{"compound": "monoclinic ZrAs2O7", "space_group": "P21/c, no. 14", "method": "r²SCAN", "E_f [eV atom⁻¹]": -2.0}
{"compound": "AcF3", "space_group": "P63/mmc", "expt.": "AcF3 (hexagonal, P-3c1): density 7.88 g/cm³ (298 K)", "method": "r²SCAN", "mass density [g cm⁻³]": 7.79, "energy above the convex hull of competing phases [meV atom⁻¹]": 12, "energy of cohesion [eV atom⁻¹]": 6.09}